Calculated properties

| compound | symmetry | case | theory | remark | result |
|---|---|---|---|---|---|
| a-Al₂O₃-coated a-InGaZnO₄ | - | O vacancy with added H and F (charge +2; 0.6 Å into the amorphous InGaZnO4 from the interface; nearest its centre are F at 1.1 Å, Al at 1.8 Å and H at 2.1 Å) in a stack | PBEsol on HSE06 geometries | atoms' shifts narrowly missed their lab check; one small model of the interface; includes a wider rearrangement of the stack; an unsure alignment | initial-state ΔBE(O 1s) due to the defect (single atom, higher ΔBE of 2 site types 2.7 Å from defect center) 1.22 eV; defect-induced initial-state ΔEB(Al 2p) for one atom at a distance of 2.7 Å from the defect center 0.84 eV; defect-induced initial-state ΔEB(O 1s) for one atom at a distance of 2.8 Å from the defect center 1.44 eV; defect-induced initial-state ΔEB(Zn 2p) for one atom at a distance of 3.2 Å from the defect center 0.42 eV; defect-induced initial-state ΔEB(O 1s) for one atom at a distance of 3.2 Å from the defect center 0.57 eV; defect-induced initial-state ΔEB(In 3d) for one atom at a distance of 3.3 Å from the defect center 0.47 eV |
| non-crystalline In₂O₃ | - | O atom (bonded to 4 In; 2.98 Å from the defect) at an O vacancy (charge 0; the missing O was bonded to 4 In; nearest metals In at 2.0 Å, In at 2.1 Å, In at 2.3 Å, In at 2.8 Å and In at 3.4 Å) | r²SCAN | not checked against measurements; a learned potential made the glass; the structure isn't a minimum in HSE06; it may ionize in a larger cell; with the core hole its sign may differ | O 1s binding energy shift without final-state effects, relative to the O average in the defect-free film 0.33 eV; O 1s BE shift (initial state only, same atom, defective minus pristine) 0.32 eV |
| Pd2Si | P-62m | interstitial C, most stable site, C next to 2 Si and 3 Pd | r²SCAN | - | smallest ħω of the three localized C modes in a rigid host lattice 46 meV; energy quantum of the second-highest of the three localised carbon vibrations with the host held fixed 46 meV; highest vibrational mode energy ħω of C (host atoms fixed) 87 meV |
| tetragonal germania | - | Cu on the Ge site, charge -2, spin 1/2, about C2h symmetry, nucleus: Ge with 6 O at 1.83 to 1.96 Å, 3.38 Å from the atom with the most spin, mean of 2 alike | HSE | the sign means little, as η is near 1 | ⁷³Ge quadrupolar coupling constant -9.93 MHz; electric field gradient asymmetry parameter 0.95 |
| a-In–Ga–Zn–O with cation ratio In:Ga:Zn = 10:1:1 | - | Zn atom (bonded to 5 O; 3.86 Å from the defect) at an O vacancy holding one H (charge +1; as H on metal; the missing O was bonded to 3 In and 1 Ga; nearest metals Ga at 1.9 Å, In at 2.3 Å, In at 2.5 Å, In at 2.8 Å and In at 3.5 Å) | r²SCAN | such values missed their lab check; a learned potential made the glass | C_Q (e²qQ/h) of ⁶⁷Zn 15.7 MHz; quadrupolar asymmetry parameter ηQ 0.21 |
| (0001)-oriented β-Si₃N₄ with 6.0 NH₂ and 6.0 NH surface species per nm² | - | band of the rock of CH3 bonded to N (the lower in wavenumber of 2 such; 2 modes per cell) at the reacting site before the step N-Hf(NH2)(NEtMe)2* + NH3 → N-Hf(NH2)2(NEtMe)* + HNEtMe (earlier: Hf(NEtMe)4 binds at N-H and loses NEtMe as HNEtMe, then NH3 replaces the grafted group's NEtMe with NH2, releasing HNEtMe), A_cell = 1.5 nm² | rev-vdW-DF2 | such values missed their lab check in r2SCAN+rVV10 | harmonic freq. (intensity-weighted avg.) 1086 cm-1 |
| thermal ALD of Ni on Ni(111) from Ni(iPr-dad)2, then NH₃ | - | doses: 10 Pa for 2 s then 100 Pa for 10 s, with 5 s purges, iPr-dad: 1,4-diisopropyl-1,4-diazabutadiene | a mean-field microkinetic model on rev-vdW-DF2 (worse than guessing on published processes) | this model missed its lab check; the model has no sink for the precursor's carbon, so any that stays limits growth; saturation is unsure, as dense layers rebuild the surface; self-limited growth, with solid C favoured | net Ni atom uptake per ALD cycle at 300 °C 1.1 atoms/nm² |
| InCl₂(H₂O)-PH₂ + Br₂ reaction in water (In–P bond oxidation, cluster model of InP) | - | stepwise oxidation mechanism, 3 additional explicit waters, etchant concentration 1 mol/L | r2SCAN-D4/SMD//B3LYP-D4 | this method missed its lab check; the change with temperature is unreliable; rough, as its top isn't a saddle; the metal has fewer neighbors than in many solids, so may react far more easily than its film; the metal may hold too few waters; ωB97M-V's barriers on metals are below measured ones | log10 of the pseudo-first-order Eyring rate constant per bond in s⁻¹ at 80 °C and 1 mol/L etchant 8.4 |
| bare (0001)-oriented ruthenium surface | - | surface Ru atom (bonded to 9 Ru, and to C of the adsorbate; level with the adsorbate-free surface's top heavy atom; one of 9 alike) beside the adsorbed product of the step AlMe2* → AlMe* + Me* (earlier: AlMe3 monomer dissociates at its bond to Me), θ = 0.99 nm⁻² | r2SCAN on r2SCAN+rVV10 geometries | one Me had left the Al atom beforehand, which the equation doesn't show; the product may have lower forms | ground-state Bader charge of Ru 0.07 e; Ru Bader charge (core-hole state, incl. hole charge) -0.22 e; peak-to-peak variation of the initial-state ruthenium 3d5/2 shift among like atoms 0.12 eV |
| interstitial O in amorphous Ga-Zn-O with an Ga/Zn atomic ratio of 1/5 | - | site where the 0 charge state forms a peroxide anion, one O coordinated to three Zn at 2.02, 2.03 and 2.10 Å, the other to two Zn at 1.96 and 2.16 Å | HSE | a learned potential made the glass; not checked against measurements, and a related check on crystals missed; a single hole may be bound too weakly; one site in one model; includes a lasting rearrangement of the glass | trap depth Ec − Et (-/0) 0.66 eV; trap level Et − Ev (-/0) 1.81 eV |
| wurtzite BeO | P63mc | Na on Be's site next to a vacancy of Be, in the lowest form on its migration path | GGA-PBEsol | the pair may not be bound; not checked against measurements | relaxation volume in charge state -3 with the Fermi level at the valence band maximum 19.1 Å^3; relaxation volume at charge -3, Fermi level at the bottom of the conduction band -4.0 Å^3 |
| glassy La₂Si₂O₇ | - | reaction Si-O + H2S → Si-SH + H-O of one molecule with one Si-O bond, at one typical bond | r2SCAN on r2SCAN+rVV10 geometries | barely checked against measurements; a learned potential made the glass; probably about 0.2 eV too low, to judge by coupled cluster on molecules; the search is unsure in glasses with a metal; many such bonds gave no path; a higher saddle may lie on the way | saddle-point energy (isolated molecule + pristine glass taken as zero) 2.84 eV |